DFT results

Q: What does optB88-vdW give for Ca3GeN3 [R-3]?
A: The mean electron mass is 0.83 m_e.

Q: What does DFT (PBEsol) give for ordered Ga0.2Al0.8As [No. 160]?
A: The mean electron mass is 0.09 m_e.

Task: estimate the DFT (r2SCAN) result for InZnF3 [No. 221].
Answer: mean electron mass 0.47 m_e

Task: estimate the vdW-DF3-opt2 result for LaTaN2O [No. 26].
Answer: mean electron mass 0.45 m_e

Task: estimate the r²SCAN-L result for Mg2HgZn3Te6 [No. 156].
Answer: mean electron mass 0.11 m_e

Task: estimate the hybrid DFT (HSE06) result for KBaBO3 [No. 12].
Answer: mean electron mass 0.58 m_e

Q: What does rVV10 give for Mg2CaI6 [No. 12] (remark: doubtful)?
A: The mean electron mass is 0.30 m_e.

Task: estimate the MS2 result for GeHfO4 [No. 65].
Answer: mean electron mass 0.34 m_e